1. C14H8S2 [#14]: rVV10 harmonic average of the effective mass of holes over crystal directions 2.479 m_0, shear modulus (VRH average) 5.31 GPa, isotropic Young's modulus in the Voigt–Reuss–Hill (VRH) scheme 14.13 GPa, polycrystalline Poisson's ratio ν (Hill average) 0.330
2. Ti5P6 [#65]: DFT-PBEsol ΔEf -0.9 eV per atom
3. UPd2Si2 [#139]: LDA (VWN) magnetic moment per atom 0.0 μB/atom
4. Li2Ti7Nb6O30 [#143]: SCAN+rVV10 (remark: doubtful) electron effective mass m* 1.97 m_0